Computed values

* hydroxylated MgO(111), with 13.1 bridging OH per nm², after replacing 13.1 OH per nm² by F, removal of one surface atom as MgF2(g), 0.92 nm² cell: HSE06//r2SCAN+rVV10 (remark: not checked against measurements; an upper bound) E$_{removal}$ (easiest site found, any ligands from the surface) 6.22 eV
* bixbyite In2O3 (Ia-3), vacancy of In next to a vacancy of O, on the In site with 6 O neighbours at a mean 2.19 Å, net spin 1 μB at charge 0 and 0 μB at charge -1: HSE06 hybrid DFT (remark: one charge is never the lowest (negative U)) (−1/0) thermodynamic transition level above the valence band edge 1.40 eV, (−1/0) thermodynamic transition level below the conduction band edge 1.21 eV
* Zn2SnO4 (P4122) with Ga on 12.5% of the Zn sites (3.1×10²¹ cm⁻³), periodic array of neutral dopants, site beside 6 O, at the undoped r2SCAN lattice, site symmetry 2, no spin-orbit coupling: TASK on r2SCAN geometries (remark: the same calculation in HSE06 missed its lab check; another form is close in energy, and other methods may prefer it) calculated host band gap change from the same number of free electrons alone (jellium countercharge, no dopant atoms) -0.104 eV, absorption-edge blueshift for the pristine host with as many added electrons and a uniform compensating background 1.738 eV, optical mass m$_{opt}$ with the donors replaced by host atoms and jellium at the same free-electron count 0.605 mₑ, bare plasma energy of the jellium-doped host at the same electron density 2.65 eV
* O vacancy at the 180° domain boundary on the (010) plane in polar Pca2₁ HfO$_2$, with the tetragonal pattern reversed and the polar layers in register, which is locally Pbca, at -2% biaxial strain across the polar axis, charge +2, defect at (0.25, 0.75, 0.25) of the non-polar parent's cell, 3-fold O site, one defect per 52 Å² of wall, wall moving with oxygen crossing the cation plane: r2SCAN+rVV10 (remark: not checked against measurements; uncorrected for its images' field, which can attract the wall) ΔE‡ of the domain-wall step through the defect, easier direction 0.907 eV, harder-direction activation barrier for a domain-wall step across the defect 1.009 eV, overall migration barrier of the domain wall past the defect in the easier direction 1.069 eV, overall energy barrier for the domain wall to pass the defect, harder direction 1.069 eV
* 2H-Se$_2$W, (N$_{Se}$–Nb$_{W}$) defect complex, 2H polytype, at the measured lattice, charge -1, Cs symmetry, local vibrational mode: the 3rd highest of 3: r2SCAN meta-GGA fractional contribution of the defect's nitrogen atom to the kinetic energy of the mode 0.94, fractional contribution to the mode kinetic energy from a Nb neighbour 2.05 Å away from the N of the defect 0.04, vibration angle of the defect's N atom with respect to the c-axis 63 °
* Ru on the Si site at the (101) twin boundary in C54 TiSi$_2$, 1 solute atom per 0.80 nm², axes chosen with a < b < c: DFT (PBEsol) (remark: not checked against measurements) energy of the solute at its most stable segregation site minus that on a substitutional site in bulk TiSi$_2$ -0.89 eV
* cubic ordered Ga$_{0.25}$Al$_{0.75}$P (P$\bar{4}$3m), point defect Zr$_{Ga}$, ordered structure, atoms exchanged with the bulk elements: r2SCAN with HSE06 band edges (remark: not checked against measurements) defect formation energy at mid-gap 0.21 eV, thermodynamically stable charge state at E$_F$ = E$_{VBM}$ + E$_g$/2 1 e
* tetragonal IrO$_2$ (P4$_2$/mnm), Ga dissolved, chemical potentials bounded by the elemental phases or spontaneous vacancy formation, competing compounds not considered: optB86b-vdW on r2SCAN geometries (remark: not checked against measurements) Ir-rich equilibrium activation enthalpy of interstitial diffusion, with its most stable site as the zero of energy 5.21 eV, O-rich equilibrium activation enthalpy of interstitial diffusion, with its most stable site as the zero of energy 8.05 eV
* initially clean, unterminated 4H-SiC(11$\bar{2}$0) after adsorbing 14.9 nm⁻² of H, 1.07 nm^2 surface supercell: r2SCAN+rVV10 (remark: from a provisional projection) ICOHP_avg,before of retained Si–C back bonds for surface Si that ends up bonded to 1 added H -8.54 eV, mean ICOHP of remaining silicon–carbon back bonds after the modification at surface Si attached to 1 added H -7.07 eV
* diamond cubic Si (Fd$\bar{3}$m), (Pt$_{Si}$–Li$_{i}$) defect complex, charge 0, spin 1/2, about C1 symmetry, nucleus: Si with 1 Pt at 2.35 Å, 3 Si at 2.35 to 2.39 Å and 1 Li at 2.66 Å, 2.35 Å from the atom with the most spin: HSE06 hybrid DFT (remark: the ground state is unsure) ∫(ρ↑ − ρ↓) dV over the atom's Voronoi cell 0.134 electrons, s-orbital spin population in the atom's PAW sphere 0.008 electrons, p contribution to the site's PAW-sphere spin magnetisation 0.045 electrons, d-orbital spin population in the atom's PAW sphere 0.002 electrons
* gaseous PH(NEt2)2, name: bis(diethylamino)phosphine: ωB97X-D3(BJ) P Hirshfeld charge 0.14 e, Hirshfeld charge on the terminal H atom bonded to the central P -0.02 e, Hirshfeld charge on each diethylamido ligand -0.06 e
* Zn substituting for Al at the (211) twin boundary in θ-CuAl2, substituting for Al 1.1 Å from the boundary plane, one solute atom per 0.74 nm²: r2SCAN meta-GGA (remark: not checked against measurements) E$_{seg}$ relative to a substitutional site in bulk CuAl$_2$ (negative if bound) -0.16 eV